Calculated properties

| Compound | Symmetry | Method | Result |
|---|---|---|---|
| potassium manganese sulfide K2MnS2 | Ibam, no. 72 | r²SCAN+rVV10 | band gap pressure coefficient 131 meV/GPa; calculated hydrostatic deformation potential of the gap (dE_g/dlnV) -3.98 eV; calculated slope of the minimum direct gap vs. ln(V/V_0) -3.68 eV; slope of ln(magnetic moment) vs. ln(volume) 0.16; K 30.4 GPa |
| Y-Ru-Ir compound Y4RuIr | C2/c, no. 15 | r²SCAN | density of electronic states at ε_F 0.63 per eV per atom |